Computed values

Task: estimate the HISS result for a regular O atom (as a self-trapping site) near the interface of amorphous HfO2 on amorphous SiO2 (within a-HfO2, 1.1 Å beyond interface 1, first shell of 2 Hf) (remark: one site in one model; a metastable level in HSE06; the glass itself may hold the carrier; the same calculation in HSE06 missed its lab check).
Answer: transition level above valence band of amorphous HfO2 (+2/+1) 0.96 eV and transition level above valence band of amorphous HfO2 (+1/0) 0.60 eV

Q: What does DFT-r2SCAN give for oxygen interstitial close to the amorphous HfO2/amorphous Al2O3 interface (on the a-Al2O3 side, 5.1 Å from interface 2, bonds: 2 O at charge +2, 3 Al at charge -2) (remark: one site in one model; one charge is only metastable; the glass itself may hold the carrier; includes a wider rearrangement of the stack; the defect moves or rebonds away from this site; not converged with the cell's size; the same calculation in HSE06 missed its lab check)?
A: The transition level above valence band of amorphous HfO2 (-1/-2) is -0.14 eV.